In5AlP4As2 (P3m1); MACE-MPA-0 (machine-learned potential); ΔEf: -0.27 eV atom⁻¹
Ga3AlAs4 (I-42m), +1.5% biaxial strain in the (100) plane, other dimensions held; GFN1-xTB (tight binding) (remark: without LO-TO splitting); maximum zone-center phonon frequency (no LO-TO splitting): 306 cm⁻¹
Hg3Sb (Pmm2), on the lattice of Ag3Sb; PET-OMat-S (machine-learned potential); lowest zone-center optical phonon frequency (negative if imaginary): 34.99 cm⁻¹
Pd4GeTi (P-6m2), at 9 GPa; AM05; volume: 14.0 A^3/atom
SnSrZr2O6 (Amm2); DFT (PBEsol); average electron effective mass: 0.71 m₀
InAlO3 (C2/m), +4.5% uniaxial strain along [001]; DFT (PBEsol); maximum distance from Al to its first-shell neighbors: 1.825 angstrom; ⟨ε⊥⟩: -1.387 %
In2GaAlSe6 (R3); SevenNet-l3i5 (machine-learned potential); volume: 24.2 A^3/atom
ZnHgSe2 (P4/mmm), at 1.5 GPa; DFT-LDA; volume: 19.8 A^3/atom